| formula | space group | case | method | remark | result |
|---|---|---|---|---|---|
| RhIrFeSc | F-43m | (110) face, film 8.7 angstroms in thickness | PET-OMat-S (machine-learned potential) | - | surface energy σ 1.58 J/m² |
| Zn10STe9 | P1 | neutral Te vacancy (site 5 of 9), 40-atom cell, from the pure elements | hybrid DFT (HSE06) | - | E<sub>f</sub> 3.20 eV |
| BiMgBaH | P4/nmm | (100) face, film 9.4 angstroms in thickness | DFT (r2SCAN) | - | EA 2.05 eV |
| Sc<sub>3</sub>As<sub>2</sub>S | P-3m1 | (10-10) face, film 9.8 angstroms in thickness | optPBE-vdW | - | vacuum work function 4.09 eV |
| Al<sub>4</sub>GaN<sub>5</sub> | I-4 | - | PET-MAD-S 1.6+D3(BJ) (machine-learned potential) | without LO-TO splitting | ω<sub>max</sub>(Γ) 736 cm⁻¹ |
| TiMg<sub>2</sub>O<sub>4</sub> | Pbam | neutral Mg-on-Ti antisite, cell size N<sub>atoms</sub> = 28 | DFT-PBEsol | doubtful: the moment doesn't fit the electron count, so bands are partly filled on this k-mesh | theoretical largest energy gap near the Fermi level 2.417 eV; theoretical occupied-unoccupied gap 0.000 eV |
| Pd<sub>2</sub>NiPtLa<sub>4</sub> | Pmm2 | - | LDA (VWN) | - | theoretical VBM–CBM gap 0.00 eV |
| MnFe5Al6 | Cmmm | - | DFT-PBEsol | - | longitudinal wave speed c<sub>L</sub> in a polycrystal 7.315 km s⁻¹; isotropic aggregate V<sub>S</sub> 4.103 km s⁻¹; elastic-constant Debye temperature T<sub>D</sub> 599.0 K |
| Hf2Ta2C3N | Pmmm | neutral N-on-C antisite (next to 2 Hf and 4 Ta), 32-atom cell, from the pure elements | r2SCAN+SOC | doubtful: it includes the strain energy of another functional's geometry | E<sub>f</sub> -0.59 eV |
| In2AlF5 | C2/c | - | DFT (LDA) | - | theoretical largest energy gap near the Fermi level 2.261 eV; theoretical occupied-unoccupied gap 2.261 eV |
| Ag<sub>2</sub>Ba<sub>4</sub>N | P2<sub>1</sub>/m | (010) face, film 3.8 angstroms in thickness | optB88-vdW | doubtful: it includes the strain energy of another functional's geometry | surface energy σ 0.42 J/m² |
| Nowotny–Juza MgLiAs | - | - | PBEsol+D3 | - | V/N 19.0 Å^3/atom |
| MnMgRb<sub>2</sub>F<sub>6</sub> | Fm-3m | Au replacing Mg, 1 in every 4 substituted | DFT-PBEsol | - | substitution energy 7.97 eV |
| InPt<sub>5</sub> | - | slab cut parallel to the (010) plane, t ≈ 12 Å, outermost Pt atoms replaced with Ni | hybrid DFT (HSE06) | - | magnetic moment per atom 0.35 μB per atom |
| Ni<sub>7</sub>W<sub>6</sub> | R-3m | (10-11) face, film 8.0 angstroms in thickness | DFT (r2SCAN) | - | density of states within about 0.2 eV of the Fermi energy 1.034 states/eV per atom |
| W2AgCuAl8 | P312 | neutral W vacancy (next to 3 Ag and 9 Al), 36-atom cell | DFT (LDA) | - | density of states within about 0.4 eV of the Fermi energy 0.452 states/eV per atom |
| NiLaGe<sub>3</sub> | I4mm | (100) face, film 6.6 angstroms in thickness | DFT (r2SCAN) | - | theoretical VBM–CBM gap 0.00 eV |
| Ta2V2GeSi | P4mm | Sb substituting for Ge, 1 in 4 | LAK | doubtful: it includes the strain energy of another functional's geometry | substitution energy 1.78 eV |
| WV<sub>6</sub>Ge | Pm-3 | neutral vacancy on the Ge sublattice, vs. pure elements, 32 atoms/cell | hybrid DFT (HSE06) | doubtful: it includes the strain energy of another functional's geometry | E<sub>f</sub> 5.50 eV |
| NiCo<sub>4</sub>Fe | P3m1 | (11-20) face, film 7.4 angstroms in thickness | hybrid DFT (HSE06) | doubtful: the cells may differ in a second way, such as a distortion that only some of them made, so their differences needn't come from the stated change | magnetic moment per atom 1.99 μB per atom |
| orthorhombic lithium aluminum selenide (010) | Pna2_1 | 16.5-Å-thick slab | hybrid DFT (HSE06) | - | EA 2.85 eV |
| AlB2-type VB<sub>2</sub> | P6/mmm | Mo replacing vanadium, 1 in every 8 substituted | hybrid DFT (HSE06) | - | density of states within about 0.4 eV of the Fermi energy 0.270 states/eV per atom |
| FeMn<sub>2</sub>B<sub>2</sub> | P4/mbm | - | PBEsol+DMFT | - | theoretical VBM–CBM gap 0.00 eV |
| Lu<sub>2</sub>YLaO<sub>6</sub> | Pmn2<sub>1</sub> | - | HSEsol | - | theoretical VBM–CBM gap 6.27 eV |